Calculated properties

With SevenNet-l3i5 (machine-learned potential), we obtain for MoNi7 in No. 38 a volume of 11.3 Å³ per atom.
Calculations on the point defect Hf_Ti in ZrTiGe in No. 139 (1 in 10) with hybrid DFT (HSE06) yield a substitution energy of 0.36 eV.
With hybrid DFT (HSE06), we obtain for the point defect Cr_Ni in Ni2In3 in No. 164 (1 in 12) a substitution energy of 1.03 eV.
With DFT-PBEsol, we obtain for RbLi2F3 in No. 139 (remark: doubtful) a hole mass (harmonic mean over directions) of 2.202 m_e.
Calculations on Au substituting for Zn in Cd2ZnS2Se in Cm (1 in 5) with DFT (r2SCAN) yield a lattice constant a of 7.127 Å, a lattice constant b of 12.42 Å, a lattice constant c of 4.132 Å, a mean distance from the doped site to its 4 nearest neighbours of 2.570 Å and a change in volume per atom of 0.873 %.
With HISS, we obtain for a sheet of Si2Te3 a work function of 5.07 eV.
Calculations on Ta substituting for Hf in Hf3AuCu2Zn3 in P31m (1 in 9) with DFT (r2SCAN) yield a lattice constant a of 6.995 Å, a lattice constant c of 3.444 Å, a mean distance from the doped site to its 11 nearest neighbours of 2.799 Å and a change in volume per atom of -1.056 %.
With PBEsol+D3, we obtain for the point defect Pb_Bi in a sheet of MgBi2Te4 (1 in 8) (remark: doubtful) a work function of 5.26 eV.